DFT results

An O atom (bonded to 3 In at 2.05 to 2.15 Å) in low-density a-InGaZnO4 model with ρ = 4.75 g·cm⁻³ (quenched structure 6, no defects) was studied in HSE06 on r²SCAN geometries (remark: such values missed their lab check; a learned potential made the glass), where its C_Q (e²qQ/h) of ¹⁷O equals 5.66 MHz.